Calculated properties

According to r2SCAN shifted to the HSE06 gap, chalcopyrite AgAlS2 (I-42d) has a direct absorption edge (α = 1 μm⁻¹) of 3.35 eV, a calculated absorption onset energy minus bandgap of 0.19 eV, a direct absorption edge (α = 10 μm⁻¹) of 4.55 eV, a direct-transition absorption coefficient α(589 nm) of 0.00 per μm and an ideal PCE at 0.5 μm absorber thickness (direct transitions only) of 2.2 %.